We ran r²SCAN on Sn4SbTe2 in R3m and found that its formation enthalpy is -0.13 eV atom⁻¹.